formula, system, functional, remark, zero-point energy correction to the pre-reaction complex energy (relative to the free gas and the empty glass) [eV], zero-point vibrational energy correction to the reaction energy (isolated molecule and bare glass as reactants) [eV]
vitreous HfSiO4, "reaction Si-O + CH3OH → Si-OCH3 + H-O of one molecule with one Si-O bond, single reaction site chosen for low E_product, 1.59 Å bond, first shell of attacked Si: 4 O, of leaving O: 1 Si and 1 Hf, θ(Si–O–Hf) = 103°", r²SCAN+rVV10, a learned potential made the glass; other bonds change too, 0.16, 0.09